Computed values

bare Ru(0001) versus α-cristobalite SiO2(101) with 4.9 single silanols per nm², initial uptake of tricarbonyl(trimethylenemethane)ruthenium with no inhibitor, gas-phase precursor at a pressure of 10 Pa
functional: transition-state theory on rev-vdW-DF2//r2SCAN+rVV10 (no better than guessing on published processes)
remark: this method missed its lab check on sticking probabilities; first steps on ideal surfaces, not a film's selectivity; the limits are for a further step that takes 1 s or no time; this approach missed its lab check on selectivity; uptake on Ru(0001) may be too high; uptake on hydroxylated cristobalite may be too low
lower limit of log10 of the uptake rate on Ru(0001) over that on hydroxylated cristobalite (250 °C): 11.5
lower limit of log10 of the uptake rate on Ru(0001) over that on hydroxylated cristobalite (350 °C): 10.4
upper limit of log10 of the uptake rate on Ru(0001) over that on hydroxylated cristobalite (250 °C): 14.1
upper limit of log10 of the uptake rate on Ru(0001) over that on hydroxylated cristobalite (350 °C): 14.3